DFT results

GaGeCl (Cmcm) | r2SCAN+rVV10 shifted to the HSE06 gap | refractive index along the a axis at 589 nm 3.71 | index of refraction for b-polarized light (589 nm) 2.69 | nc(589 nm) 2.85
CaAg4Al4 (I4/m) | r²SCAN | Re εr at 633 nm wavelength -2.7 | imaginary part of the dielectric constant at a wavelength of 633 nm 30
Li2Sn2S3 (C2/m) | r²SCAN | energy above the convex hull 39 meV/atom | crystal binding energy relative to isolated atoms 3.54 eV per atom | crystal density 3.76 g/cm³ | SOC-corrected formation energy -0.881 eV per atom
C17H13BrN4O2S (P-1) | r2SCAN+rVV10 shifted to the HSE06 gap | index of refraction at 589 nm along a principal axis tilted 27° from a 1.60 | refractive index at 589 nm in a direction 51° from the b axis 2.04 | refractive index at 23° from [001] at a wavelength of 589 nm 2.25
TiV4W3 (P4/mmm) | r²SCAN | EFG tensor eigenvalue Vzz for Ti 0.15 ×10²¹ V/m² | asymmetry parameter of the electric field gradient at Ti 0.00 | abs(CQ) for Ti 0.924 MHz | highest Ti NQR frequency 0.198 MHz | EFG tensor eigenvalue Vzz for V -1.74 ×10²¹ V/m² | asymmetry parameter of the electric field gradient at V 0.98
Hf2TiNiCu2Al3 (Amm2) | r²SCAN | Hf 5d orbital occupancy per atom 3.2 | Hf 5d-band center vs. EF (occupied states) -2.23 eV | Ti 3d orbital occupancy per atom 2.8 | Ti 3d-band center vs. EF (occupied states) -1.53 eV | Ni 3d orbital occupancy per atom 8.8 | Ni 3d-band center vs. EF (occupied states) -2.53 eV
ErFe4Al8 (I4/mmm) | r²SCAN | unscreened free-carrier plasma energy ħω_p 3.98 eV | minimum unscreened plasma energy over polarizations 3.02 eV | lowest volume plasmon energy Ep 17.52 eV | solar-weighted absorptance of an optically thick sample 44 % | visible light transmission (VLT) through a 10 nm film 29 % | width of the photon-energy range with hyperbolic dispersion 0.00 eV
C7H6Cl2N2O (P21/c) | r2SCAN+rVV10 | avg. Bader charge (C) 0.25 e | avg. Bader charge (H) 0.27 e | avg. Bader charge (O) -1.25 e | avg. Bader charge (N) -0.82 e | avg. Bader charge (Cl) -0.24 e
SrRhPdSn2 (P4/nmm) | r²SCAN | calculated bandgap energy 0.00 eV
CsTlSO4 (Cmcm) | r²SCAN | EFG tensor eigenvalue Vzz for Cs 4.39 ×10²¹ V/m² | asymmetry parameter of the electric field gradient at Cs 0.50 | abs(CQ) for Cs 0.364 MHz | highest Cs NQR frequency 0.076 MHz | EFG tensor eigenvalue Vzz for Tl -2.82 ×10²¹ V/m² | asymmetry parameter of the electric field gradient at Tl 0.06
Ni8PtAs2 (Cm) | r²SCAN | Ni 3d orbital occupancy per atom 8.9 | Ni 3d-band center vs. EF (occupied states) -1.86 eV | Pt 5d orbital occupancy per atom 9.1 | Pt 5d-band center vs. EF (occupied states) -3.57 eV | As 4s orbital occupancy per atom 1.6 | As 4s-band center vs. EF (occupied states) -12.80 eV
RbNiH3 (P63/mmc) | r²SCAN | energy above the convex hull 0.0 meV/atom | crystal binding energy relative to isolated atoms 2.74 eV per atom | crystal density 3.53 g/cm³